Computed values

Within TASK on r2SCAN geometries, InGaZnO4 (R3m) with Nb on 6.25% of the In sites (7.7×10²⁰ cm⁻³) (crystal with Ga and Zn in separate layers, periodic array of neutral dopants, at the undoped r2SCAN lattice, site symmetry 3m, no spin-orbit coupling) (remark: not checked against measurements; another form is close in energy, and other methods may prefer it; dopant states pin the Fermi level, so the carrier count is an estimate) is found to have a band centre of the lowest spin-majority Nb d band within the conduction band, measured from the valence band maximum of 3.54 eV, a bottom of the lowest majority-spin Nb d level in the conduction band, above the valence band edge of 3.54 eV, an upper band edge of the lowest majority-channel Nb d state in the conduction band relative to the VBM of 3.54 eV, an electron occupancy of the lowest spin-up (majority) Nb d level in the conduction band of 1 % and a Nb weight of the lowest majority-spin Nb d level in the conduction band of 75 %.